formula & case & functional & remark & result \\
\hline
elementary step CH$_3$CH$_2$OH* → CH$_2$CH$_2$OH* + H* on CH$_2$CHCH$_2$-covered Rh(111) with 3.0 preadsorbed CH$_2$CHCH$_2$ per nm² & surface cell area 1.01 nm² & RPBE//rev-vdW-DF2 & - & E$_a$ of the reverse step, with the products adsorbed apart as the reference 0.73 eV \\
decomposition of surface-bound SiH$_3$Cl to surface-bound SiH$_3$ and Cl on Si-terminated PtSi(011) (b < a < c) bearing an Pt precoverage of 17.7 per nm² & surface cell area 1.58 nm² & r²SCAN+rVV10//rev-vdW-DF2 & the same calculation in rev-vdW-DF2 missed its lab check on clean surfaces' barriers; a bond is so stretched that an adsorbate may be little more than its pieces; the path may rise further; only an estimate, as no saddle converged; further bonds break past the saddle; the top lies below the separated reactants or products & E$_a$ of the reverse step, with the products adsorbed apart as the reference 1.31 eV \\
decomposition of Si$_3$H$_8$* to SiH$_3$SiH$_2$* + SiH$_3$* on t-WSi$_2$(112) with Si termination and a precoverage of 4.8 CH$_3$/nm² & surface cell area 1.24 nm² & RPBE//rev-vdW-DF2 & the layer rearranges into a higher form than its reference, and a lower one may exist; the barrier may be too high, as the path starts above the reactants' lowest state; DFT didn't follow the whole path & E$_a$ of the reverse step, with the products adsorbed apart as the reference 0.83 eV \\
SiH$_2$I$_2$* → SiH$_2$I* + I* on Cl-precovered, Si-terminated CoSi$_2$(111) (9.0 Cl/nm²) & surface cell area 1.12 nm² & r²SCAN+rVV10//rev-vdW-DF2 & the same calculation in rev-vdW-DF2 missed its lab check on clean surfaces' barriers; the surface itself rearranges; the layer rearranges into a higher form than its reference, and a lower one may exist; may include a further rebuilding of the surface; only an estimate, as no saddle converged & E$_a$ of the reverse step, with the products adsorbed apart as the reference 0.96 eV \\
reaction NiCl* → Ni* + Cl* on Ni-terminated δ-Ni2Si(100) (axes b < a < c) precovered with 15.3 Si per nm² & surface cell area 1.05 nm² & rev-vdW-DF2 & this method missed its lab check on clean surfaces' barriers; the barrier may be far too high, as the path may not begin at the reactant's lowest pose & E$_a$ of the reverse step, with the products adsorbed apart as the reference 0.86 eV; TS energy shift, covered minus clean surface, gas-referenced 0.20 eV \\
Si$_3$H$_8$* → SiH$_3$SiHSiH$_3$* + H* on Ni/Si-terminated NiSi(111) with 1.9 Cp/nm² preadsorbed & surface cell area 1.54 nm² & RPBE//rev-vdW-DF2 & the saddle has no imaginary mode on a rigid slab; getting through the layer probably has a higher barrier & E$_a$ of the reverse step, with the products adsorbed apart as the reference 1.63 eV; E$_{TS}$ − E(gas-phase reactant) 0.61 eV \\